DFT results

rutile GeO₂ (P4₂/mnm, #136), point defect F_O by DD-RSH-CAM => minimum F–Ge interatomic distance in charge state +1 2.01 Å, F displacement from the ideal lattice site, charge state +1 0.01 Å